Calculated properties

[PBEsol] CaCuSi (space group P-62m, No. 189) (remark: doubtful: it includes the strain energy of another functional's geometry): formation energy = -0.3 eV/atom
[MACE-MPA-0 (machine-learned potential)] ilmenite-type ZnSnO3: formation energy = -1.7 eV/atom
[MACE-MPA-0 (machine-learned potential)] CaBe3O4 (space group P-62c): formation energy = -2.9 eV/atom
[PET-OMAD-S (machine-learned potential)] CuInTe2 (space group C2/m): formation energy = -0.1 eV/atom [observed: CuInTe2 (I-42d): formation enthalpy = -107.1 kJ/mol]
[PBEsol] Sc2InN3 (space group P-3m1, No. 164): formation energy = -1.3 eV/atom
[PET-OMAD-S (machine-learned potential)] Al2B2N3As (space group Amm2, No. 38): formation energy = -0.4 eV/atom
[r²SCAN+D3(BJ)-ATM+SOC] Ge3S5Se (space group P3m1, No. 156) (remark: doubtful: it includes the strain energy of another functional's geometry): formation energy = -0.3 eV/atom
[PBEsol] Fe4Pt5Ni7 (space group P-4m2, No. 115): formation energy = -0.2 eV/atom
[PBEsol] ordered Mg0.75Zn0.25Se (space group P-6m2, No. 187): formation energy = -1.0 eV/atom
[r2SCAN] Pb2Zr2Se3Te3 (space group Amm2) (remark: doubtful: it includes the strain energy of another functional's geometry): formation energy = -0.8 eV/atom
[rVV10] Ba2TiRuO6 (space group P4/mmm): formation energy = -2.7 eV/atom
[AM05] PtAgNiAl (space group Pmmm, No. 47): formation energy = -0.4 eV/atom
[SCAN] HfZr3S8 (space group I-42m) (remark: doubtful: it includes the strain energy of another functional's geometry): formation energy = -1.6 eV/atom
[optB88-vdW] WTaS3Se (space group P3m1, No. 156): formation energy = -1.0 eV/atom
[PBEsol] Ga4As2NSb (space group Pm, No. 6) (remark: doubtful: it includes the strain energy of another functional's geometry): formation energy = -0.1 eV/atom
[r2SCAN] SiC (space group P3m1, No. 156) (remark: doubtful: it includes the strain energy of another functional's geometry): formation energy = 0.5 eV/atom [observed: SiC (phase not stated): formation enthalpy = -65.3 kJ/mol (298 K)]
[PET-OMAD-S (machine-learned potential)] MoV2 (space group Fd-3m, No. 227): formation energy = 0.0 eV/atom
[MACE-MPA-0 (machine-learned potential)] TlAlH4 (space group I-4m2, No. 119): formation energy = 0.1 eV/atom
[SevenNet-l3i5 (machine-learned potential)] CsHfBr3 (space group P6_3/mmc, No. 194): formation energy = -1.4 eV/atom
[PBEsol+D3(BJ)] CdCl2 (space group Fm-3m, No. 225) (remark: doubtful: it includes the strain energy of another functional's geometry): formation energy = -1.0 eV/atom [observed: CdCl2 (CdCl2 type, R-3m): formation enthalpy = -93.6 kcal/mol (298 K)]
[LAK] W2MoCrC4 (space group Pmm2, No. 25) (remark: doubtful: it includes the strain energy of another functional's geometry): formation energy = 0.0 eV/atom
[PBE] NiPtAg2Cu4 (space group P4/mmm, No. 123) (remark: doubtful: it includes the strain energy of another functional's geometry): formation energy = 0.1 eV/atom
[LDA] Pt2NiAg2Cu7 (space group Pmm2, No. 25): formation energy = 0.0 eV/atom
[MACE-MPA-0 (machine-learned potential)] PbTiO3 (space group I4/mcm, No. 140): formation energy = -2.4 eV/atom [observed: PbTiO3 (P4mm): formation enthalpy = -1195 kJ/mol (298 K)]